Simulation summary

compound, case, theory, remark, log10(ν / s⁻¹) of the reaction out of the adsorbed state at 400 °C
bare amorphous HfO2, "reaction [C6H6N]* + MoO2Cl2 → Cl* + [C6H6N]MoO2Cl at a full inhibitor layer of aniline (bound by aniline → C6H6N* + H*; 1.7 per nm²), 1.19 nm² cell, gas at 10 Pa", transition-state theory on r2SCAN+rVV10, "not checked against measurements; from a constrained structure, not a true saddle; one patch of a glass that a learned potential made; the true top may be higher; with estimated vibrations", 13.2